RPBE//rev-vdW-DF2 run on surface reaction CH₃CHCH_ads → CH₂CHCH_ads + H_ads on RhAl(110), Al/Rh termination finished: E_a from the adsorbed reactant = 1.23 eV
ωB97X-D3(BJ) run on the gas-phase oxidative addition Mo(CO)5 + HI → MoHI(CO)5 finished: iodine–hydrogen distance across the broken bond in the product = 4.27 angstrom, MBO(I···H) for the cleaved bond in the product = 0.00, Mo-I distance in the product (new bond) = 2.77 angstrom, Mayer bond order of the new Mo-I bond in the product = 1.00, Mo-H distance in the product (new bond) = 1.69 angstrom, Mayer bond order of the new Mo-H bond in the product = 0.70
HSE06 + Boltzmann transport with a constant relaxation time run on BaNi2Al9 in P6/mmm, r2SCAN structure (remark: the same calculation in r2SCAN missed its lab check on Hall coefficients for a constant mean free path; a component's sign depends on the scattering that is assumed) finished: initial slope dρ_H/dB of the ordinary Hall resistivity for B ∥ a at 295 K (negative if electron-like) = 4.98 ×10⁻¹⁰ m³/C, weak-field ordinary Hall constant at 295 K for a c-axis field (positive if hole-like) = 2.77 ×10⁻¹⁰ m³/C, directionally averaged low-field Hall coefficient R_0 at T = 295 K = 4.24 ×10⁻¹⁰ m³/C
HSE06 ΔSCF on r²SCAN geometries run on α-quartz SiO2 in P3221, Zr on Si's site next to a vacancy of O, charge 0, atom: Si with 3 O at 1.65 to 1.66 Å, 1.5 Å from the defect (remark: such values missed their lab check; the frozen core may make Si's shifts 10 to 20% too large) finished: Si 2p binding energy shift with respect to the pristine bulk = -1.59 eV
RPBE//rev-vdW-DF2 run on SiI₃N(CH₃)₂ adsorbed on C54-TiSi₂(111) with Si termination (remark: the same calculation in rev-vdW-DF2 missed its lab check) finished: ΔE_ads (negative for stable adsorption) = 0.43 eV, ΔE_form against gas-phase CH₄, NH₃, SiH₄, HI and H₂ = 0.64 eV
r²SCAN+rVV10 run on amorphous HfO2 with 6.7 OH per nm², reaction O-H* + HfCp(OMe)3 → O-Hf(OMe)3* + CpH (HfCp(OMe)3 = (cyclopentadienyl)trimethoxohafnium) at a full inhibitor layer of bis(dimethylamino)dimethylsilane (bound by SiMe2(NMe2)2 + H* → SiC4H12N* + C2H7N; 1.7 per nm²), less one molecule per cell,, 1.19 nm² cell (remark: one patch of a glass that a learned potential made) finished: interatomic distance between the reacting hydrogen and carbon atoms at the transition state = 1.34 angstrom, interatomic distance between the reacting hafnium and oxygen atoms at the transition state = 2.08 angstrom, interatomic distance between the reacting oxygen and hydrogen atoms at the transition state = 1.33 angstrom, reacting hafnium–carbon distance at the transition state, shortest of 5 = 2.62 angstrom, longest reacting Hf–C bond distance in the transition-state structure, of 5 = 3.83 angstrom
DFT-PBEsol run on perovskite SrTiO3 with 2 Gd for Sr and 1 Sr vacancy in 8 formula units, lowest arrangement found, stress-free, space group Pmm2, pseudocubic axes a ≤ b ≤ c, single domain at 0 K and fixed strain (remark: the same calculation in r2SCAN+rVV10 missed its lab check; the cell is polar, so this may be a frozen ferroelectric's response; omits the quantum motion that keeps real SrTiO3 non-polar) finished: mean static relative permittivity = 67.1, static dielectric tensor component ε_aa = 85.4, static permittivity ε_b = 91.0, static k value in the c direction = 24.8
r²SCAN+rVV10//rev-vdW-DF2 run on Ta4N5 in I4/m (remark: not checked against measurements) finished: Gibbs free energy of formation at 200 °C from solid Ta and N₂ gas at 1 bar (harmonic approximation) = -1.078 eV/atom, Gibbs free energy of formation at 300 °C from solid Ta and N₂ gas at 1 bar (harmonic approximation) = -1.026 eV/atom, Gibbs free energy of formation at 400 °C from solid Ta and N₂ gas at 1 bar (harmonic approximation) = -0.975 eV/atom
DFT-HSE06 run on La substituting for Zr in a TiN(001)/monoclinic ZrO₂(010)/TiN(001) stack, 2.7 Å from the electrode's outer plane at interface 1, at a site bonded to 1 N + 6 O, 9.2×10¹³ per cm² (remark: one site in one model; a hybrid's energy for a metal is a doubtful reference; not checked against measurements) finished: energy to form the defect with electrons exchanged at the electrode Fermi level and atoms with dhcp lanthanum and hcp zirconium = -0.43 eV
r²SCAN+rVV10 run on single V adatom on free-standing monolayer h-BN containing a B monovacancy with its 3 edge atoms substituted by O (remark: this method missed its lab check) finished: E_bind at the most favourable binding site, free-atom reference, positive when bound = 0.90 eV, E_TS − E_free atom for penetration through the sheet = 0.89 eV, most favorable site energy measured from bulk vanadium = 4.01 eV, formation energy of the pass-through transition state, referenced to bulk V = 5.80 eV, energy change from an adatom on the pristine sheet to the most stable site = -0.23 eV, E_TS for penetration vs. adatom on the pristine sheet = 1.55 eV
r²SCAN+rVV10 run on Mg/O co-substituted wurtzite Al₀.₇₅Sc₀.₂₅N (4.17% of cation sites Mg, 4.17% of anion sites O), stress-free, one quasi-random Al34Sc12Mg2N46O2 cell, uniform polarization reversal through the layered hexagonal structure finished: transition-state cell volume normalized per cation site = 21.49 Å3, c/a ratio at the transition state = 1.291, theoretical electronic band gap (at the transition state) = 2.2 eV
optB88-vdW//rev-vdW-DF2 run on the reaction TiCl4* + AlH3* → AlH3Cl* + TiCl3* on Al-terminated γ-TiAl(110) (remark: the same calculation in rev-vdW-DF2 missed its lab check) finished: energy barrier measured from the isolated adsorbed reactants = 0.39 eV
PBEsol ΔSCF on r²SCAN+rVV10 geometries run on (0001) face of hexagonal-phase La₂O₃ after hydroxylation, with OH at an areal density of 10.0 nm⁻², Cl atom (in Cl3Hf; bonded to Hf, and to La of the surface; accepting 2 H bonds from O; one of 2 alike) of the adsorbed product of the step O-H* + HfCl4 → O-HfCl3* + HCl, coverage 0.83 per nm² (remark: its lab check passed, but had no case like this; one of several forms of this termination; the surface is metastable, as it has a lower form; the product may have lower forms; a little less sure, as it converged slowly) finished: Cl 2p3/2 binding energy (referenced to the vacuum level of the adsorbate-free surface, calibrated to one measured line) = 202.33 eV
RPBE on rescaled r²SCAN geometries run on Ni₃Si in #221, one O atom captured by the Si monovacancy, O next to 4 Ni, including the vacancy's formation, O taken from O2 gas, removed Si referred to the pure element (remark: not checked against measurements) finished: solution energy without ZPE correction = 3.36 eV, ΔE_sol (with r2SCAN ZPE correction) = 3.38 eV
DD-PBE0 on HSE06 geometries run on β-Ga₂O₃ in #12, oxygen-site phosphorus, charge +2, spin 1/2, on the O site with 3 Ga at a mean 1.91 Å, about C1 symmetry, nucleus: P with 1 O at 1.64 Å and 2 Ga at 2.24 to 2.38 Å, part of the defect and with the most spin (remark: this charge is never the stable one) finished: spin-up minus spin-down electron count in the atom's Voronoi cell = 0.593 electrons
r²SCAN + Boltzmann transport run on face-centred cubic iridium with a clean, flat (331) surface, primitive surface cell (remark: this method missed its lab check) finished: 1 - p (0 for a specular surface) = 0.815, (ρ_film − ρ_0)·t/2 for a thick film with two identical surfaces, averaged over current directions = 5.47 μΩ cm nm, resistivity size-effect coefficient per surface, Δρ × t, thick-film limit, transport along [1-10] = 3.34 μΩ cm nm, resistivity size-effect coefficient per surface, Δρ × t, thick-film limit, transport along [11-6] = 7.61 μΩ cm nm, surface diffuseness 1 − p of the unrelaxed structure (0 = fully specular) = 0.751, Δρ·d per surface, thick-film limit, p = 0 = 6.72 μΩ cm nm
r²SCAN + spin-orbit coupling run on Heusler Rh₂CuSn in #225 (remark: not checked against measurements) finished: ρ₀λ product (constant mean free path approximation) = 13.6 ×10⁻¹⁶ Ω m²
rev-vdW-DF2 run on RuO₄/θ-TaN(0001), bare Ta termination, coverage 1.12 per nm², intact (remark: the same calculation in r2SCAN+rVV10 missed its lab check; partly dissociated, with a bond stretched by over 18%; the surface is metastable, as it has a lower form; at best metastable, as a reacted form is lower in r2SCAN+rVV10) finished: binding energy to the surface (negative if bound) = -9.14 eV
r²SCAN+rVV10 run on 180° ferroelectric domain wall lying in the (21-30) plane of wurtzite LiI, an IDB* with a kink every 2½ cells, whose step moves those kinks, at -3% biaxial strain across the polar axis (remark: not checked against measurements) finished: γ_DW = 42.5 mJ/m², barrier to domain-wall propagation by one step, whole wall moving together = 29.1 mJ/m², critical field for barrierless motion of the entire domain wall at 0 K = 20 MV/cm, ΔP (across the wall) = 49.9 μC/cm²
PBEsol with a finer k-mesh on r²SCAN+rVV10 geometries run on tetragonal-phase (P4mm) PbZr₀.₅Ti₀.₅O₃(001) with NiO₂-terminated LaNiO₃(001) top and bottom contacts shorted together, 17 cation planes thick, ending in PbO, ordered alloy, cubic perovskite LaNiO3 strained to fit the film, abrupt single-domain model (remark: the same calculation in r2SCAN+rVV10 missed its lab check; the electrode is strained by up to 5.1%; sensitive to spin; carriers spilled into the film in r2SCAN+rVV10, so barriers and fields reflect a pinned band edge, not the interface; includes any change in the interface's bonding) finished: change in electron barrier height on polarisation reversal (pointing away from the electrode minus towards it) = 1.10 eV
DFT-r2SCAN run on WSi2 in I4/mmm, C11b structure, in tension along [001], other stresses relaxed finished: ρv² of the slowest elastic wave at 5% elongation = 160.0 GPa, ρv² of the slowest elastic wave at 7.5% elongation = 131.4 GPa
ωB97M-V//ωB97X-D3(BJ) run on gaseous iPrOH, name: isopropanol finished: proportion of O 2p character in the vertically ionised molecular orbital = 64 %, proportion of C 2p character in the vertically ionised molecular orbital = 19 %, proportion of H 1s character in the vertically ionised molecular orbital = 15 %, rms radius of the orbital vacated by ionization without geometry relaxation = 1.4 angstrom
PBEsol (partly with r²SCAN force constants) + T-matrix and Boltzmann transport run on BN in F-43m, interstitial F, charge +1, no free-carrier scattering, 1e20 defects/cm³ (remark: the same calculation in r2SCAN missed its lab check on dopants that give free carriers; the defect's scattering is probably a little low; from a small supercell, whose images affect the defect strongly) finished: lattice thermal conductivity κ_L at room temperature with the defect modeled as a massless force-constant perturbation = 512 W/mK
DFT-HSE06 run on B-Ta₂O₅, oxygen-site chlorine, on the 4e site with 2 Ta neighbours at a mean 1.91 Å (remark: this method missed its lab check on levels) finished: full width at half maximum of the emission band at room temperature for hole capture at charge 0 = 0.57 eV